First-principles data

- orthorhombic Cd8SSeTe6 (space group #25), +1% biaxial strain parallel to (100): GGA-PBE E(ε) − E(0) 1.223 meV/atom, average in-plane normal stress (+ tensile, − compressive) 0.650 GPa
- rhombohedral NaCuCl2 (space group #166), in the NaCuBr2 lattice: DFT-LDA electron effective mass 0.32 m₀
- rutile FeF2 (space group #136), +1% [001] uniaxial strain: SevenNet-0 (machine-learned potential) lowest zone-center optical phonon frequency (negative if imaginary) 81.70 cm⁻¹
- cubic TaGe (space group #225): r²SCAN (remark: doubtful) mean magnitude of the group velocity on the Fermi surface 6.308 10⁵ m/s